With harmonic transition-state theory on rev-vdW-DF2, we obtain for the formation of 2 H* from surface-bound H2 on the (321) facet of Mo with N(CH3)2 already adsorbed at an areal density of 3.6 nm⁻² (periodic surface cell of 1.11 square nanometres) (remark: this method missed its lab check on clean surfaces' barriers) a log10 of the backward rate constant in s⁻¹ (300 °C, per site at unit coverages) of 2.0 and a log10 of the reaction probability per collision from the gas (300 °C, if the layer doesn't block it) of 0.0. With harmonic transition-state theory on r2SCAN+rVV10//rev-vdW-DF2, we obtain for the reaction SiHCl3* → SiCl3* + H* on Si-terminated tetragonal WSi2(112) precovered with 14.5 Si per nm² (1.24 nm² cell) (remark: the same calculation in rev-vdW-DF2 missed its lab check on clean surfaces' barriers; the surface itself rearranges; the search may have missed a lower arrangement of the layer) a log10 of the backward rate constant in s⁻¹ (300 °C, per site at unit coverages) of -5.3. Calculations on SiH2I2* dissociating to SiHI2* + H* on Co/Si-terminated CoSi(100) at 1.3 iPr-amd/nm² (1.56 nm² cell, iPr-amd: N,N'-diisopropylacetamidinate) with harmonic transition-state theory on rev-vdW-DF2 (remark: this method missed its lab check on clean surfaces' barriers; a bond is so stretched that an adsorbate may be little more than its pieces) yield a log10 of the backward rate constant in s⁻¹ (300 °C, per site at unit coverages) of 5.1. Calculations on the reaction Zn(C2H5)2* + WOF4* → Zn(C2H5)2F* + WOF3* on W(110) with harmonic transition-state theory on RPBE//rev-vdW-DF2 (remark: an adsorbate has partly split; only an estimate, as no saddle converged; further bonds break past the saddle) yield a log10 of the backward rate constant in s⁻¹ (300 °C, per site at unit coverages) of -14.3. With harmonic transition-state theory on RPBE//rev-vdW-DF2, we obtain for the reaction Rh(chd)* + O* → Rh(cyclo[CH2CHCHCHCHCH])* + OH* on Rh(100) (chd: 1,3-cyclohexadiene) (remark: a bond is so stretched that an adsorbate may be little more than its pieces; a lower path, on which other bonds change too, may exist) a log10 of the backward rate constant in s⁻¹ (300 °C, per site at unit coverages) of 2.1. With harmonic transition-state theory on optB88-vdW//rev-vdW-DF2, we obtain for the reaction Si2H6* → SiH3SiH2* + H* on Si-terminated CoSi2(111) precovered with 1.8 PF3 per nm² (1.12 nm² cell) (remark: the same calculation in rev-vdW-DF2 missed its lab check on clean surfaces' barriers; an adsorbed state may be short-lived; the barrier may be far too high, as the top wasn't joined to the reactant; no saddle, as the path falls straight to the products) a log10 of the backward rate constant in s⁻¹ (300 °C, per site at unit coverages) of 4.2. Calculations on the reaction SiH2Cl2* → SiHCl2* + H* on Ru/Si-terminated CsCl-type RuSi(110) precovered with 7.2 Cl per nm² (0.97 nm² cell) with harmonic transition-state theory on rev-vdW-DF2 (remark: this method missed its lab check on clean surfaces' barriers; the layer rearranges into a higher form than its reference, and a lower one may exist; an adsorbed state may be short-lived; the surface itself rearranges) yield a log10 of the backward rate constant in s⁻¹ (300 °C, per site at unit coverages) of 10.2. With harmonic transition-state theory on RPBE//rev-vdW-DF2, we obtain for the reaction Pt(MeCp)(CH3)3* → Pt(MeCp)(CH3)2* + CH3* on Pt(111) (remark: an adsorbate's ring lies on the surface, and has nearly left its metal; only an estimate, as no saddle converged) a log10 of the backward rate constant in s⁻¹ (300 °C, per site at unit coverages) of -1.8. Calculations on the reaction CH3CH(CH2)NC(CH2)NCH(CH3)CH3* → CH3CH(CH3)NC(CH2)NCH(CH2)CH2* + H* on Ni/Si-terminated NiSi(010) (axes b < a < c) with harmonic transition-state theory on r2SCAN+rVV10//rev-vdW-DF2 (remark: the same calculation in rev-vdW-DF2 missed its lab check on barriers) yield a log10 of the backward rate constant in s⁻¹ (300 °C, per site at unit coverages) of 6.5. Calculations on CH3CH2I* dissociation to CH2CH2I* + H* on PF3/Ru(0001) with 2.9 PF3 species/nm² (periodic surface cell of 1.02 square nanometres) with harmonic transition-state theory on rev-vdW-DF2 (remark: this method missed its lab check on clean surfaces' barriers; an adsorbed state may be short-lived) yield a log10 of the backward rate constant in s⁻¹ (300 °C, per site at unit coverages) of 4.6. With harmonic transition-state theory on optB88-vdW//rev-vdW-DF2, we obtain for the reaction Al(CH3)3* + RuF5* → Al(CH3)3F* + RuF4* on Al/Ru-terminated RuAl(110) (remark: the same calculation in rev-vdW-DF2 missed its lab check on barriers; a bond is so stretched that an adsorbate may be little more than its pieces; only an estimate, as no saddle converged) a log10 of the backward rate constant in s⁻¹ (300 °C, per site at unit coverages) of -4.7. Calculations on the reaction Si2H6* → 2 SiH3* on Si-terminated NbSi2(10-12) precovered with 7.8 CH3O per nm² (1.53 nm² cell) with harmonic transition-state theory on RPBE//rev-vdW-DF2 (remark: the surface itself rearranges; the layer rearranges into a higher form than its reference, and a lower one may exist; the barrier may be too low, as DFT didn't follow the whole path) yield a log10 of the backward rate constant in s⁻¹ (300 °C, per site at unit coverages) of -5.6. With harmonic transition-state theory on rev-vdW-DF2, we obtain for HI dissociation (HI* → H* + I*) on TaSi2(10-12), Si terminated, at an Si precoverage of 7.9 per nm² (periodic surface cell of 1.53 square nanometres) (remark: this method missed its lab check on clean surfaces' barriers; the surface itself rearranges) a log10 of the backward rate constant in s⁻¹ (300 °C, per site at unit coverages) of 3.7. Calculations on the reaction Al(CH3)3* → Al(CH3)2* + CH3* on Al/Ni-terminated NiAl(110) precovered with 3.0 (EtCp) per nm² (1.64 nm² cell) with harmonic transition-state theory on RPBE//rev-vdW-DF2 (remark: the saddle has no imaginary mode on a rigid slab; the layer rearranges into a higher form than its reference, and a lower one may exist) yield a log10 of the backward rate constant in s⁻¹ (300 °C, per site at unit coverages) of 8.3. Calculations on the reaction Al(N(CH3)2)2(Cp)* → Al(N(CH3)2)2* + (Cp)* on Al/Cu-terminated θ-CuAl2(101) with harmonic transition-state theory on rev-vdW-DF2 (remark: this method missed its lab check on barriers; the saddle has no imaginary mode on a rigid slab) yield a log10 of the backward rate constant in s⁻¹ (300 °C, per site at unit coverages) of 10.0 and a log10 of the reaction probability per collision from the gas (300 °C) of 0.0. With harmonic transition-state theory on r2SCAN+rVV10//rev-vdW-DF2, we obtain for the reaction SiI3N(CH3)2* → SiI2N(CH3)2* + I* on Sc/Si-terminated ScSi(010) (axes c < a < b) (remark: the same calculation in rev-vdW-DF2 missed its lab check on barriers; it probably has a faster way to split; no saddle, as the path falls straight to the products; a reactant or product has no intact minimum) a log10 of the backward rate constant in s⁻¹ (300 °C, per site at unit coverages) of -19.8. Calculations on Ni(CO)4* → Ni(CO)3* + CO* on Al-terminated Ni2Al3(10-11) with harmonic transition-state theory on RPBE//rev-vdW-DF2 (remark: a bond is so stretched that an adsorbate may be little more than its pieces) yield a log10 of the backward rate constant in s⁻¹ (300 °C, per site at unit coverages) of 2.8. Calculations on the reaction Si3H8* → SiH3SiH2* + SiH3* on Ni-terminated δ-Ni2Si(100) (axes b < a < c) precovered with 5.7 Cl per nm² (periodic surface cell of 1.05 square nanometres) with harmonic transition-state theory on optB88-vdW//rev-vdW-DF2 (remark: the same calculation in rev-vdW-DF2 missed its lab check on clean surfaces' barriers; the layer rearranges into a higher form than its reference, and a lower one may exist; an adsorbate has partly split; only an estimate, as no saddle converged) yield a log10 of the backward rate constant in s⁻¹ (300 °C, per site at unit coverages) of -5.4. With harmonic transition-state theory on r2SCAN+rVV10//rev-vdW-DF2, we obtain for the conversion of adsorbed O3 to adsorbed O2 plus adsorbed oxygen on Ir(211) covered beforehand by 1.6 hfac per nm² (1.82 nm² cell, hfac: hexafluoroacetylacetonate) (remark: the same calculation in rev-vdW-DF2 missed its lab check on clean surfaces' barriers; a stray imaginary mode, so a lower structure may lie near; no saddle was found on the path; may be too fast, as any rise to the separated fragments isn't counted) a log10 of the backward rate constant in s⁻¹ (300 °C, per site at unit coverages) of -12.7.